DFT results

With rVV10, we obtain for HfS$_2$ (Fd$\bar{3}$m) an energy relative to the 1T phase of 9.82 meV/atom. With SevenNet-0 (machine-learned potential), we obtain for MoCu$_2$Al (P6$_3$/mmc) a formation enthalpy of 0.1 eV atom⁻¹.